Calculated properties

r²SCAN on r²SCAN+rVV10 geometries gives a surface Al atom (bonded to 6 O; 0.7 Å below the adsorbate-free surface's top heavy atom) beside the adsorbed product of the step SiMe2(NMe2)2 → SiMe2(NMe2)* + NMe2* on clean α-Al₂O₃(0001) surface (coverage 0.73 per nm²) (remark: the product may have lower forms) an atoms-in-molecules (AIM) charge on Al in the ground state of 2.49 e and a Bader charge on core-ionised Al, counting the hole's positive charge of 2.92 e.